First-principles data

Calculations on a sheet of HfTiSe2Te2 [Cm] (3 layers) with rVV10 yield an E_vac − EF of 5.14 eV. Calculations on a (100)-cut slab of Fe2Co3Ni2 intermetallic (~8 Å thick, indexed on the ordered crystal's axes) with DFT (r2SCAN) yield an E_vac − EF of 4.10 eV. Calculations on the (11-20) surface of BaRhCu2 [R3m] (4.3 Å film) with r2SCAN+SOC yield an E_vac − EF of 3.37 eV. Calculations on the (010) surface plane of Ge5Si3C2 [Imm2] (film thickness 7.3 Å) with r2SCAN+SOC yield an E_vac − EF of 4.75 eV. Calculations on the (100) surface plane of ZrInAl2 intermetallic [I-4m2] (film thickness 6.0 Å) with DFT (r2SCAN) yield an E_vac − EF of 4.17 eV. Calculations on the (100) surface plane of TiV5 intermetallic [Cmmm] (film thickness 6.5 Å) with optB88-vdW yield an E_vac − EF of 4.41 eV. With hybrid DFT (HSE06), we obtain for the (100) surface of SrInN [P4/nmm] (9.6 Å film) (remark: doubtful: this k-mesh is coarse for a metal) an E_vac − EF of 2.94 eV. Calculations on a (100) film of NiAu2In (about 8 Å thick ({110} on the underlying tetragonal axes), with Sn for the outermost In) with hybrid DFT (HSE06) yield an E_vac − EF of 4.74 eV. With r2SCAN+SOC, we obtain for a sheet of HfSbS4 an E_vac − EF of 5.95 eV. With DFT (r2SCAN), we obtain for Bi on the Se site (site 1 of 5) in a sheet of NbW4S5Se5 (site fraction 1/10) (remark: doubtful) an E_vac − EF of 5.21 eV. With DFT (PBEsol), we obtain for a (0001)-cut slab of BaSn3 intermetallic (~8 Å thick) an E_vac − EF of 3.59 eV. Calculations on the (100) surface plane of lanthanum ruthenium nickel arsenide (LaRuNiAs2) [P4/nmm] (film thickness 6.4 Å) with BEEF-vdW yield an E_vac − EF of 4.14 eV. Calculations on the (010) surface plane of TaNbAsP [Cm] (film thickness 8.4 Å) with hybrid DFT (HSE06) yield an E_vac − EF of 4.59 eV. Calculations on a (100) film of Pd7In (about 8 Å thick, with Cd for the outermost In) with r2SCAN-L yield an E_vac − EF of 4.88 eV. Calculations on the (010) surface plane of hafnium platinum germanide (Hf2PtGe2) [C2/m] (film thickness 8.1 Å) with DFT (r2SCAN) yield an E_vac − EF of 4.53 eV. With rev-vdW-DF2, we obtain for a (110)-cut slab of yttrium silicide (YSi2) (thickness ≈ 8 Å, Sc substituted for the outermost Y) an E_vac − EF of 4.20 eV.